DFT results

Task: estimate the hybrid DFT (HSE06) result for molybdomenite (PbSeO₃) (remark: without LO-TO splitting).
Answer: highest optical phonon frequency at Γ 825 1/cm